gaseous RuF2(NH2), name: amidodifluororuthenium
functional: CCSD(T)//ωB97X-D3(BJ)
remark: not checked against measurements; a ground state's spin is unsure; spin-contaminated
IE_v: 9.04 eV
adiabatic IE: 8.81 eV
vertical first electron affinity: 1.43 eV

bare C54-phase TiSi2(001), B atom (bonded to 4 H and B, and to Ti of the surface) of intact adsorbed B2H6, surface coverage 0.64 nm⁻²
functional: r2SCAN+rVV10
remark: the thin slab distorts; the surface is metastable, as it has a lower form; at best metastable, as a reacted form is lower
smallest bonded B–H distance: 1.21 Å
distance from B to its farthest bonded H neighbor: 1.33 Å
r(B-B): 1.74 Å
r(B_ads–Ti_surf): 2.37 Å
z − z(top heavy atom of the adsorbate-free surface): 2.3 Å

N2O/H:4H-SiC(0001), with each top-layer Si bonded to a single H, molecular adsorption, coverage 1.02 nm⁻²
functional: ωB97M-V//r2SCAN+rVV10
remark: not checked against measurements; at best metastable, as a reacted form is lower in r2SCAN+rVV10
adsorption energy, defined as E(adsorbate/surface) − E(surface) − E(free adsorbate): -0.15 eV

tetragonal P4mm PbTiO3(001) ferroelectric capacitor with Pt(001) electrodes under short-circuit boundary conditions, 17 cation planes thick, ending in PbO, fcc Pt strained to fit the film, single domain, with Ba in place of all the outermost cations at its top interface, polarized toward the top interface
functional: LDA on r2SCAN+rVV10 geometries
remark: not checked against measurements; carriers spilled into the film in r2SCAN+rVV10, so barriers and fields reflect a pinned band edge, not the interface
E_⊥ in the film (normal to the film plane, negative if opposing P): -3.5 MV/cm

antipolar orthorhombic (Pbca) Hf0.5Zr0.5O2 with Gd on 12.5% of the cation sites, Ge on 6.25% of the cation sites and compensating vacancies on 3.12% of the O sites, stress-free, one quasi-random Hf13Zr13Gd4Ge2O62 cell
functional: DFT-PBEsol
remark: not checked against measurements
smallest of the three pseudocubic lattice parameters: 5.049 Å
intermediate pseudo-cubic cell parameter: 5.113 Å
maximum pseudocubic lattice parameter: 5.241 Å

the reaction BH3* + Cl* → BH2* + HCl* on Rh(111) precovered with 4.0 Cl per nm², 1.01 nm² cell
functional: rev-vdW-DF2
remark: this method missed its lab check on clean surfaces' barriers; only an estimate, as no saddle converged
activation barrier from reactants adsorbed at infinite separation: 0.99 eV

OH-terminated amorphous Al2O3 (7.2 OH nm⁻²), reaction Mo(C6H6)2 → Mo(C6H6)* + C6H6 at a full inhibitor layer of acetic acid (bound by AcOH + OH* → C2H3O2* + H2O; 5.4 per nm²), less one molecule per cell,, 1.11 nm² periodic slab, gas held at 10 Pa
functional: transition-state theory on HSE06-D3(BJ)//r2SCAN+rVV10
remark: not checked against measurements; a lower path may exist; a structure isn't fully relaxed; an unconfirmed saddle; one patch of a glass that a learned potential made; the reference layer relaxed to a lower form; the slab has a lower form; with estimated vibrations
lg of the reactive collision probability at the surface at 250 °C: -23.0

gas-phase dissociation BMe(OH) → BMe + OH
functional: PBE0-D3(BJ)//ωB97X-D3(BJ)
remark: not checked against measurements
bond dissociation energy D_0: 5.37 eV

pristine ruthenium (0001) substrate, F atom (bonded to Ta, and to Ru of the surface; one of 3 alike) of intact adsorbed TaF5, surface coverage 0.99 nm⁻²
functional: PBEsol ΔSCF on r2SCAN+rVV10 geometries
remark: its lab check passed, but had no case like this
F 1s BE (vs. E_F, one-point calibration to experiment): 684.45 eV

gas-phase DEA reaction ReO2F + e⁻ → ReOF + O⁻
functional: ωB97M-V//ωB97X-D3(BJ)
remark: not checked against measurements
0 K thermochemical threshold energy: 5.25 eV

CH2NH2* → CH2NH* + H* on N/Ti-terminated TiN(100)
functional: rev-vdW-DF2
remark: this method missed its lab check
activation energy (E_a) relative to the adsorbed reactant state: 1.25 eV

Ni(PF3)3 adsorbed on the (111) face of NiSi terminated by both nickel and silicon and already bearing 13.0 silicon adatoms per square nanometer, surface cell area 1.54 nm²
functional: rev-vdW-DF2
remark: the search may have missed a lower arrangement of the layer
net Bader charge of the adsorbate: -0.24 e
work-function difference between the surface with and without the adsorbate: 0.14 eV
highest unscaled harmonic adsorbate frequency ω_max: 853 cm⁻¹

Al surface vacancy on CuAl(11-1) (C2/m, Al-terminated), lowest-energy p(1×1) displacement pattern found for the top atoms, Miller indices for β = 125°
functional: DFT-r2SCAN
remark: not checked against measurements; this form of the face wouldn't be stable in equilibrium
E_f,eff (300 °C, stoichiometric bulk reference): 0.21 eV

oxygen interstitial defect in a-In-Ga-O, In/Ga = 3/1, peroxo species when q = 0, r(O–In) = 2.23, 2.24 Å and, for the partner atom, r(O′–In) = 2.07, 2.17 Å
functional: HISS
remark: a learned potential made the glass; not checked against measurements, and a related check on crystals missed; one site in one model
trap depth E_c − E_t (0/2-): 1.25 eV
trap level E_t − E_v (0/2-): 1.96 eV

gaseous WO2(CH3)Cl
functional: ωB97X-D3(BJ)
magnitude of the dipole moment: 2.96 D

ZrO2:Y,Ta (3.12 and 3.12 cat%, respectively) in the monoclinic P21/c phase, fully relaxed, single Zr30YTaO64 SQS
functional: DFT-HSE06
remark: not checked against measurements
average high-frequency dielectric constant ε_∞: 4.51

oxygen interstitial defect in a-In-Ga-O, In/Ga = 1/5, at a site where it rests at charge 0 as a peroxide ion, with O bonded to Ga at 1.96 Å, Ga at 1.98 Å, and O bonded to In at 2.06 Å, In at 2.26 Å
functional: DFT-r2SCAN
remark: a learned potential made the glass; not checked against measurements, and a related check on crystals missed; a single hole may be bound too weakly; one site in one model
trap depth E_c − E_t (0/-): 1.01 eV
trap depth E_c − E_t (-/2-): 1.38 eV
acceptor ionization energy (0/-): 0.91 eV
trap level E_t − E_v (-/2-): 0.54 eV

the gas-phase oxidative addition Ru(chd)(CO)2 + H2O → RuH(chd)(OH)(CO)2, chd: 1,3-cyclohexadiene
functional: PBE0-D3(BJ)//ωB97X-D3(BJ)
remark: the same calculation in ωB97M-V missed its lab check on activation energies; part of the path wasn't followed, so the barrier may be higher
Δ‡H at 298 K (singlet PES, referenced to separated reactants): 103.1 kJ mol⁻¹

gaseous Ta(NtBu)H3, name: (tert-butylimido)trihydridotantalum
functional: ωB97M-V//ωB97X-D3(BJ)
weight of Ta-centered 5d orbitals in the relaxed anion's excess-electron orbital: 85 %
weight of H-centered 1s orbitals in the relaxed anion's excess-electron orbital: 6 %
residual weight of the relaxed anion's extra-electron orbital after projecting out the occupied free-atom shells: 4 %
RMS orbital radius of the additional electron in the relaxed negative ion: 1.6 Å

MoSi2 in I4/mmm, randomly placed interstitial N atoms, 12.2 per 100 lattice sites
functional: DFT-PBEsol
remark: not fully relaxed
root-mean-square displacement of atoms from their ideal lattice positions: 0.26 Å
largest principal strain against the perfect crystal at equal volume (in any cell, uncertain by up to 2 points): 2.8 %
average interstitial–Si coordination number: 2.6
average interstitial–Mo coordination number: 1.7

aqueous conversion of [TiOCl4(H2O)]²⁻ (octahedral, singlet) to [TiOCl4]²⁻ (square pyramidal, singlet), stoichiometry completed with H₂O(l)
functional: ωB97M-V/SMD//B3LYP-D4 with 12 explicit outer waters and a learned potential's vibrations
remark: not checked against measurements; unsure by about 10 kJ/mol
ΔG⦵ at 25 °C: 4.0 kJ mol⁻¹

OH-terminated amorphous HfO2 (6.7 OH nm⁻²), reaction Hf(NMe2)4 → HfC8H24N4(H)* (in which the surface's O-H bond parts, with what it took from the surface in brackets; Hf(NMe2)4 = tetrakis(dimethylamido)hafnium) at a full inhibitor layer of methoxytrimethylsilane (bound by SiMe3(OMe) + H* → SiC3H9* + CH4O; 2.5 per nm²), less one molecule per cell,, 1.19 nm² periodic slab, gas held at 10 Pa
functional: transition-state theory on optB88-vdW//r2SCAN+rVV10
remark: not checked against measurements; from a constrained structure, not a true saddle; one patch of a glass that a learned potential made; with estimated vibrations
log10 of the rate constant from the adsorbed state in s⁻¹ at 250 °C: 6.9

P42/nmc-phase Hf0.5Zr0.5O2 whose cation sites are 6.25% Gd and whose O sites are 1.56% vacant, the vacancies compensating the dopant, 0% biaxial strain relative to the polar phase's (001) plane, lowest-energy orientation for this phase, one Hf15Zr15Gd2O63 SQS cell
functional: DFT (LDA)
remark: not checked against measurements
smallest of the three pseudocubic lattice parameters: 5.015 Å
intermediate pseudo-cubic cell parameter: 5.040 Å
maximum pseudocubic lattice parameter: 5.213 Å

CH3CH2CH2CH adsorbate on a Sc/Si-terminated ScSi(010) slab (bulk axes c < a < b)
functional: optB88-vdW//rev-vdW-DF2
remark: the same calculation in rev-vdW-DF2 missed its lab check; the program warned about an electronic state
ΔE_f [CH4(g)/H2(g) reference]: 2.80 eV

Mg–P pair (neutral atoms, isolated), lowest-energy state found, with respect to the isolated atoms
functional: scalar-relativistic LDA
remark: not checked against measurements
interaction potential at an internuclear distance of 0.9 Å: 68.46 eV
interaction potential at an internuclear distance of 1 Å: 46.27 eV
interaction potential at an internuclear distance of 1.1 Å: 32.26 eV
interaction potential at an internuclear distance of 1.2 Å: 22.88 eV
interaction potential at an internuclear distance of 1.3 Å: 16.25 eV
interaction potential at an internuclear distance of 1.4 Å: 11.39 eV

wz-AlN:Ca,Ti with 8.33% Ca and 8.33% Ti as percentages of all cation sites, (0001) layer biaxially strained by 0%, one quasi-random Al40Ca4Ti4N48 structure, one polar domain
functional: DFT-PBEsol
remark: not checked against measurements
stiffness tensor element c11: 316 GPa
stiffness tensor element c12: 136 GPa
stiffness tensor element c13: 116 GPa
stiffness tensor element c33: 272 GPa
stiffness tensor element c44: 94 GPa

sinoite (disilicon dinitride oxide), vacancy–C defect pair (VN–CN), charge +3, spin 1/2, about C1 symmetry, nucleus: Si with 1 O at 1.61 Å and 3 N at 1.71 to 1.74 Å, 4.43 Å from the atom with the most spin
functional: DFT-HSE06
atomic spin population (Voronoi partitioning): 0.002 electrons
integrated s spin density inside the atomic PAW sphere: 0.001 electrons
net p-electron spin within the atom's projector augmented-wave sphere: 0.001 electrons

aqueous Si-OH at a corner of the cube Si8O12, whose other corners bear H, starting species, no attack yet on the dash-marked bond
functional: ωB97M-V/SMD//B3LYP-D4
bond order (Wiberg) of the Si–O linkage to the departing fragment: 0.79
intrinsic atomic orbital (IAO) charge on the Si center: 1.97 e
net atomic charge of the leaving O from IAO population analysis: -0.90 e
orbital energy of the HOMO: -11.339 eV
E(LUMO) (may correspond to a diffuse state): 0.742 eV

otherwise H-passivated Si(001)-2×1 surface with rebonded SB steps, reaction GeH3SiH3(g) → GeH3* + SiH3* (dissociative adsorption) at two neighbouring rebonded atoms at a step's foot (bare Si and bare Si), 4.73 nm² surface cell
functional: HSE06-D3(BJ)//r2SCAN+rVV10
remark: not checked against measurements; other bonds change too; the product isn't quite the equation's
reaction energy relative to the separated reactants: -1.62 eV

pristine molybdenum (110) substrate, C atom (bonded to O and W; one of 3 alike) of intact adsorbed W(CO)6, surface coverage 0.89 nm⁻²
functional: PBEsol ΔSCF on r2SCAN+rVV10 geometries
remark: its lab check passed, but had no case like this; partly dissociated, with a bond stretched by over 18%
C 1s BE (vs. E_F, one-point calibration to experiment): 286.06 eV

amorphous gallium zinc oxide with an atomic Ga:Zn ratio of 5:1, O atom (bonded to 3 Ga; 2.12 Å from the defect) at an O vacancy (charge +2; the missing O was bonded to 2 Ga and 1 Zn; nearest metals Ga at 2.0 Å, Zn at 2.4 Å, Ga at 2.9 Å, Ga at 3.0 Å and Ga at 3.1 Å)
functional: LAK on r2SCAN geometries
remark: such values missed their lab check; a learned potential made the glass; includes a lasting rearrangement of the glass
¹⁷O quadrupolar coupling constant C_Q: 4.41 MHz

P42/nmc-phase HfO2 whose cation sites are 3.12% Be and whose O sites are 1.56% vacant, the vacancies compensating the dopant, +2% biaxial strain relative to the polar phase's (111) plane, lowest-energy orientation for this phase, one Hf31BeO63 SQS cell
functional: DFT (LDA)
remark: the same calculation in r2SCAN+rVV10 missed its lab check; the tetragonal cell is distorted, and is tetragonal only on average
mean static dielectric constant at fixed strain: 27.7
static permittivity normal to the film at fixed strain, with its fourfold axis at about 55° to the film's normal: 23.9
lowest eigenvalue of the clamped static dielectric tensor: 20.8
intermediate principal low-frequency dielectric constant at constant strain, ionic plus electronic: 28.0
maximum principal value of the clamped static dielectric tensor (constant strain): 34.2